At the PET-OMAD-S (machine-learned potential) level, AlB4N5 [I-4] (8 GPa) shows a V/N of 6.5 A^3/atom.

At the SevenNet-l3i5 (machine-learned potential) level, Sr5EuMg2Ag4 [I4/mmm] shows an E_f of -0.20 eV per atom.

According to HSE06, PbHfSe3 [P-1] has a density of 7.008 g/cc, a mean nearest-neighbour distance of 2.709 Å, a unit-cell edge length a of 6.554 Å, a lattice parameter b of 6.905 Å and a length of lattice vector c of 7.453 Å.

According to PBEsol, NbAl [Fd-3m] (at the lattice parameters of WAl) has a lowest optical phonon frequency at Γ (imaginary shown as negative) of 220.8 cm^-1, an EPC constant λ of 0.540 and an electron mean free path (EMFP) at 300 K of 4.688 nm.

According to r²SCAN-L, epsilon-Cu3Sn [Pmmn] (+1.6% biaxial strain in the (001) plane) has an average DOS within approximately ±0.2 eV of the Fermi level of 0.257 states/eV per atom.

According to mBJ, MgAu2SiTe4 [I-42m] has a mh* (harmonic average over directions) of 0.185 m_0.

At the PET-OMAD-S (machine-learned potential) level, MgHgSi2P4 [I-4] shows a bulk modulus of 79 GPa.

According to r2SCAN, Cs4KCuO2Se [P4/mmm] has a unit-cell edge length a of 5.945 Å, a length of lattice vector c of 8.764 Å, a density of 3.995 g/cc and a mean nearest-neighbour distance of 2.629 Å.

According to r2SCAN, Rb3AlH6 [Fm-3m] has a total (electronic + ionic) dielectric constant of 9.6.

At the GAM level, Sn8SSe3Te4 [R-3m] shows an E_f of -0.23 eV per atom.

At the PBEsol level, Pb7STe6 [R-3m] (remark: doubtful) shows an average electron effective mass of 0.12 m_0.

At the r²SCAN-L level, Rb3AuI2 [I4/mmm] shows an E_f of -1.30 eV per atom.